crystal & symmetry & system & functional & remark & result \\
\hline
MgSnSSe & P2/m, no. 10 & at 9 GPa & DFT-r2SCAN & - & unit-cell edge length a 6.681 Å; lattice parameter b 3.863 Å; c lattice constant 6.672 Å; crystallographic density D$_x$ 5.193 g cm⁻³; mean NN distance 2.704 Å; mean bond length between the Sn site and its 6 nearest neighbours 2.729 Å \\
BeAs$_2$ & C2/c, no. 15 & at 16 GPa & revTPSS & doubtful: the gap is so narrow that the bands may be inverted & m$_h$* (harmonic average over directions) 0.159 m_0 \\
AgAuSiSSe$_2$ & P2$_1$, no. 4 & - & DFT-HSE06 & doubtful: the cells may differ in a second way, such as a distortion that only some of them made, so their differences needn't come from the stated change & calculated lowest direct bandgap 3.015 eV; median optical transition energy 6.331 eV \\
antimony sulfobromide & P3m1, no. 156 & - & TM & - & E$_{onset}$ (α = 10 μm⁻¹) 1.837 eV; spectral reflectance at 589 nm 33.41 %; index of refraction n for 589 nm light 3.631; extinction coefficient κ (λ = 589 nm) 0.604; index of refraction n for 193 nm light 1.027; extinction coefficient κ (λ = 193 nm) 2.032 \\
C$_6$H$_3$Cl$_2$NO$_2$ & P2$_1$/m, no. 11 & at 2 GPa & rVV10 & - & lowest ω$_{opt}$(Γ) (< 0 if imaginary) 27.17 cm⁻¹ \\
Pt$_7$Ni$_5$ & Pmm2, no. 25 & +2% biaxial strain in the (010) plane & DFT-r2SCAN & - & electronic density of states near the Fermi level (within about 0.4 eV) 0.801 states/eV per atom; spin polarization near E$_F$ -38.99 %; maximum atom-resolved spin moment 1.094 Bohr magnetons; energy relative to the unstrained structure 12.99 meV per atom; mean in-plane stress (negative in compression) 7.508 GPa \\
ZrCo$_4$Cu & F$\bar{4}$3m, no. 216 & spins parallel & DFT-HSE06 & - & magnetic moment 0.99 μ_B/atom \\
Ti$_3$Ru & Fm$\bar{3}$m, no. 225 & - & SCAN & - & electronic density of states near the Fermi level (within about 0.2 eV) 0.745 states/eV per atom; mean carrier speed at the Fermi energy 4.054 10⁵ m/s; spin polarization near E$_F$ -7.53 %; maximum atom-resolved spin moment 1.379 Bohr magnetons \\